Simulation summary

Formula; Symmetry; System; Method; Remark; Result
PbInClI2; Cmcm, no. 63; -; PBEsol; -; hole effective mass (harmonic mean over directions) 0.608 m₀
ZrSnO3; R-3, no. 148; sheet, 1 layer; r2SCAN+rVV10; -; hole effective mass (harmonic mean over directions) 1.621 m₀
In2Cu2SiGeSe8; C2, no. 5; -; LDA; doubtful; hole effective mass (harmonic mean over directions) 0.527 m₀
Ca2RaAs2; P-3m1, no. 164; -; PBEsol; doubtful; hole effective mass (harmonic mean over directions) 0.965 m₀
PbSrBaS4; P2_1/m, no. 11; -; SCAN+rVV10; -; hole effective mass (harmonic mean over directions) 0.586 m₀
Mo2S3Te; C2/m, no. 12; sheet, 2 layers; r2SCAN+D3(BJ)-ATM; -; hole effective mass (harmonic mean over directions) 2.256 m₀
TiGeN2O; Cc, no. 9; -; PBEsol; -; "hole effective mass (harmonic mean over directions) 1.826 m₀; shear modulus (VRH average) 38.03 GPa; polycrystalline Young's modulus (Hill) 98.90 GPa; νH 0.300; aggregate compressional wave velocity VP 6.130 km/s"
Nb2Sn2PtS10; Cm, no. 8; -; rVV10; doubtful: the gap is so narrow that the bands may be inverted; hole effective mass (harmonic mean over directions) 0.712 m₀
MnPbZnMgO6; R3, no. 146; -; r2SCAN; doubtful; hole effective mass (harmonic mean over directions) 5.461 m₀
Al3YN4; Pm-3m, no. 221; -; HLE16; -; hole effective mass (harmonic mean over directions) 0.453 m₀
Zn3Hg2Ca2S7; Cm, no. 8; -; PBEsol; -; hole effective mass (harmonic mean over directions) 0.487 m₀
Al3GaAs2Sb2; Cm, no. 8; -; MS2; -; hole effective mass (harmonic mean over directions) 0.202 m₀
TiHfSr2O6; I4/m, no. 87; -; PBEsol; doubtful; hole effective mass (harmonic mean over directions) 1.843 m₀
GaAl4InP3Sb3; Pm; -; r2SCAN; -; "hole effective mass (harmonic mean over directions) 0.258 m₀; shear modulus (VRH average) 38.63 GPa; polycrystalline Young's modulus (Hill) 97.12 GPa; alloy formation enthalpy from the Pmm2 parent compounds GaAl5P3Sb3 and GaIn5P3Sb3 5.910 meV atom⁻¹; νH 0.257; hardness (Vickers, empirical estimate) 5.833 GPa"
PbCdSn2S4; C2/m; -; PBEsol; doubtful: the gap is so narrow that the bands may be inverted; hole effective mass (harmonic mean over directions) 0.212 m₀
ZrHfH4S4; C2/m, no. 12; -; GLLB-SC; doubtful; hole effective mass (harmonic mean over directions) 0.468 m₀
Fr2AsOF5; I4mm, no. 107; -; TASK; doubtful; hole effective mass (harmonic mean over directions) 3.655 m₀
Ca2LaTaO6; C2/m; -; r2SCAN; -; hole effective mass (harmonic mean over directions) 2.275 m₀
α-cristobalite GeO2; P41212; -; r2SCAN; -; hole effective mass (harmonic mean over directions) 2.702 m₀
Pt3SeS5; Cm, no. 8; sheet, 1 layer; mTASK; -; hole effective mass (harmonic mean over directions) 1.351 m₀
InSbSSe2; P3m1, no. 156; sheet, 2 layers; rVV10; -; hole effective mass (harmonic mean over directions) 0.474 m₀
CoAgCs2I2Cl4; C2/m, no. 12; -; HSE06; -; "hole effective mass (harmonic mean over directions) 3.971 m₀; alloy formation enthalpy from the P-3m1 parent compounds Cs2AgCoCl6 and Cs2AgCoI6 0.387 meV atom⁻¹"
Ga2S5; I4/m; -; r2SCAN; doubtful; hole effective mass (harmonic mean over directions) 0.845 m₀
MoWS4; Pc, no. 7; sheet, 1 layer; r2SCAN+D3(BJ); doubtful; hole effective mass (harmonic mean over directions) 2.618 m₀